First-principles data

| compound | functional | remark | TS P···H distance (bond cleavage) [Å] | magnitude of the imaginary vibrational wavenumber at the saddle point, slab kept rigid [cm⁻¹] | net atomic Bader charges summed over the adsorbate in the transition state [e] | zero-point energy correction to the forward activation energy [eV] |
|---|---|---|---|---|---|---|
| PH3* → PH2* + H* on Rh(100) | rev-vdW-DF2 | the saddle is mainly another motion than the bond's breaking | 1.43 | 38 | 0.23 | -0.02 |